{"formula": "amorphous phase of InGaZnO4 (270 K/ps quench)", "case": "24 In atoms, defect-free, quenched sample 5", "xc": "r2SCAN", "remark": "not checked against measurements; a learned potential made the glass", "mean initial-state In 1s BE shift of the 14 atoms with 5 O nearest neighbors (vs. the overall In mean) [eV]": 0.03, "mean initial-state In 1s BE shift of the 9 atoms with 6 O nearest neighbors (vs. the overall In mean) [eV]": -0.02}